Calculated properties

At the r²SCAN molecular dynamics level, the recoil ejection of HfF4 from the surface of rearranged form of fluorinated monoclinic HfO2(-111), with F, then modified (O replaced by 2 F: 4.6 per nm²) (kick along the outward normal to the group HfF4 as a whole with ligands that it shared with its neighbours, which has 2 Hf-F and 2 F-Hf bonds to the surface and whose Hf lies 1.26 Å below the highest atom, 1.31 nm² cell at 0 K, one trajectory after a recoil of 4.253 eV) (remark: may be off, as the trajectory didn't conserve energy well) shows a magnetic moment summed over the atomic spheres of the HfF4 at 32.04 fs of 0.00 μ_B, a magnetic moment summed over the atomic spheres of the HfF4 at 71.04 fs of 0.00 μ_B, a magnetic moment summed over the atomic spheres of the HfF4 at 119.04 fs of 0.00 μ_B, a magnetic moment summed over the atomic spheres of the HfF4 at 185.04 fs of 0.00 μ_B, a magnetic moment summed over the atomic spheres of the HfF4 at 263.04 fs of 0.00 μ_B and a magnetic moment summed over the atomic spheres of the HfF4 at 359.03 fs of 0.00 μ_B.